GeSi5 (space group P2/c, No. 13), (001)-oriented surface, 4.1 Å film with H-terminated surfaces | HSE06 | electron affinity (EA) 2.73 eV
In2Sn7 (space group P-31m, No. 162), (10-10)-oriented surface, 9.9 Å thick | MACE-MPA-0 (machine-learned potential) (remark: doubtful: the cells may differ in a second way, such as a distortion that only some of them made, so their differences needn't come from the stated change) | specific surface energy 0.32 J/m2
Ca2PdZn4Si3 (space group P-4m2, No. 115), substitutional indium impurity at the zinc site (site 1 of 3), sublattice concentration 1/12 | HSE06 | energy of substitution 0.61 eV
MgIr2In (space group P4/mmm, No. 123), neutral indium vacancy, simulation box of 32 atoms | HSE06 | N(E) within ~0.4 eV of E_F 0.309 states/eV per atom
Mg2AgAlTe4 (space group I-42m, No. 121), substitutional sulfur impurity at the tellurium site, sublattice concentration 1/20 | r²SCAN | theoretical widest DOS gap near the Fermi level E_F 2.268 eV | theoretical ε(lowest unoccupied) − ε(highest occupied) 2.268 eV
Ba2PtPdGa6 (space group R-3m, No. 166), neutral palladium vacancy, simulation box of 40 atoms | HSE06 | N(E) within ~0.4 eV of E_F 0.256 states/eV per atom
ZrAu3 (space group Pmmn, No. 59), neutral gold vacancy (site 1 of 2), 32-atom host supercell, Zr-rich regime | r²SCAN | formation energy 0.50 eV
Mn2Zn5 (space group C2/c) | PBEsol (remark: not the ground state) | K_0 102 GPa
Ga6P3AsSb2 (space group P3m1, No. 156), substitutional germanium impurity at the antimony site (site 2 of 2), sublattice concentration 1/6 | HSE06 (remark: doubtful: it includes the strain energy of another functional's geometry) | energy of substitution 0.35 eV
Sc3AuAl2 (space group P4/mmm, No. 123), (110)-oriented surface, 9.6 Å thick | HSE06 | N(E) within ~0.2 eV of E_F 0.538 states/eV per atom
HfZrS2Se2, F substituting for S (next to 2 Hf and 1 Zr) in a sheet, 1 in 12 | r²SCAN (remark: doubtful) | WF 4.95 eV
YAgS2 (space group C2/m), neutral S vacancy (site 2 of 2), 32-atom cell, from the pure elements | HSE06 (remark: doubtful: it includes the strain energy of another functional's geometry) | formation energy 3.29 eV
La2Ir (space group P-3m1, No. 164), (10-10)-oriented surface, 7.3 Å thick | rev-vdW-DF2 | N(E) within ~0.2 eV of E_F 1.370 states/eV per atom
La3S4 (space group I-43d, No. 220) | LDA (remark: doubtful: the average over energy may be far from the value at the Fermi level itself, and can even change the other way) | N(E) within ~0.4 eV of E_F 0.693 states/eV per atom
cubic InAs (space group F-43m, No. 216), substitutional hafnium impurity at the indium site, sublattice concentration 1/27 | SevenNet-0+D3(BJ) (machine-learned potential) | energy of substitution -0.19 eV
ZnS (space group P3m1, No. 156), substitutional arsenic impurity at the zinc site (site 1 of 8), sublattice concentration 1/24 | M06-SX (remark: doubtful: the run may have ended in a false, metastable or unconverged electronic or spin state) | theoretical ε(lowest unoccupied) − ε(highest occupied) 0.780 eV
Cr4VTe8 (space group P-3m1, No. 164), substitutional bismuth impurity at the tellurium site (3-fold site), sublattice concentration 1/16 | PBEsol (remark: doubtful) | total spin magnetic moment of the cell 25.03 μ_B
Zr6MoRh (space group I4/mmm, No. 139) | r2SCAN+D3(BJ)-ATM | N(E) within ~0.2 eV of E_F 0.995 states/eV per atom
Mg2CuAl (space group P4mm, No. 99), substitutional zinc impurity at the magnesium site (next to 1 Al, 4 Cu and 8 Mg), sublattice concentration 1/16 | r²SCAN | cell parameter a 2.984 angstrom | c 7.619 angstrom | doped-site bond distance d_avg, averaged over the 13 nearest neighbours 2.937 angstrom | relative change in mean atomic volume -1.447 %
wolframite-type ScNbO4 (space group P2/c), Y substituting for Sc, 1 in 4 | LDA (remark: doubtful: it includes the strain energy of another functional's geometry) | energy of substitution -0.19 eV
D022 VAl3 (space group I4/mmm, No. 139) | WC | N(E) within ~0.4 eV of E_F 0.294 states/eV per atom
Mg2Cd3Zn3S8 (space group Pm), neutral Cd vacancy (site 1 of 3), 32-atom cell | r²SCAN (remark: doubtful: the moment doesn't fit the electron count, so bands are partly filled on this k-mesh) | total spin magnetic moment of the cell 1.799 μ_B | maximum site-projected spin moment 0.307 μ_B
CuBiO3 (space group P21/c) | PBEsol | v_t (polycrystal) 1.949 km/s | θ_D^el 269.7 K
Ti2Ir2Sn (space group P4/mbm), neutral Ir vacancy, 30-atom cell, from the pure elements | HSE06 (remark: doubtful: it includes the strain energy of another functional's geometry) | formation energy 2.92 eV